Calculated properties

CaLaIr2Zn (space group Imm2) | DFT-r2SCAN | La NQCC (absolute value) 64.2 MHz | position of the highest-frequency peak in the lanthanum NQR spectrum 13.4 MHz | EFG tensor eigenvalue Vzz for Zn 10.9 ×10²¹ V/m² | quadrupole asymmetry parameter for zinc 0.47 | Zn NQCC (absolute value) 32.3 MHz | position of the highest-frequency peak in the zinc NQR spectrum 9.30 MHz
CeRuIn2 (space group Cmcm) | DFT-r2SCAN | In NQCC (absolute value) 86.3 MHz | position of the highest-frequency peak in the indium NQR spectrum 14.2 MHz
ordered Rb0.5Li0.5FeCl4 (space group C2/m) | r2SCAN+U+rVV10 | Li NQCC (absolute value) 0.036 MHz | position of the highest-frequency peak in the lithium NQR spectrum 0.020 MHz | EFG tensor eigenvalue Vzz for Fe -1.67 ×10²¹ V/m² | quadrupole asymmetry parameter for iron 0.05
Tl2BeGeS4 (space group I-4) | DFT-r2SCAN | Ge NQCC (absolute value) 14.7 MHz | position of the highest-frequency peak in the germanium NQR spectrum 2.44 MHz | EFG tensor eigenvalue Vzz for S 13.9 ×10²¹ V/m² | quadrupole asymmetry parameter for sulfur 0.16 | S NQCC (absolute value) 23.4 MHz | position of the highest-frequency peak in the sulfur NQR spectrum 11.7 MHz
Ni3Cu2Ge (space group Cmmm) | DFT-r2SCAN | Ge NQCC (absolute value) 11.5 MHz | position of the highest-frequency peak in the germanium NQR spectrum 1.75 MHz
Y2MgGeO6 (space group R-3) | DFT-r2SCAN | O NQCC (absolute value) 2.96 MHz | position of the highest-frequency peak in the oxygen NQR spectrum 0.837 MHz
Zr2RuZn (space group P4/mmm) | DFT-r2SCAN | Ru NQCC (absolute value) 17.5 MHz | position of the highest-frequency peak in the ruthenium NQR spectrum 5.24 MHz | EFG tensor eigenvalue Vzz for Zn 2.25 ×10²¹ V/m² | quadrupole asymmetry parameter for zinc 0.00 | Zn NQCC (absolute value) 6.64 MHz | position of the highest-frequency peak in the zinc NQR spectrum 1.99 MHz
ZnIn2Ga2 (space group R-3m) | DFT-r2SCAN | Ga NQCC (absolute value) 17.9 MHz | position of the highest-frequency peak in the gallium NQR spectrum 8.94 MHz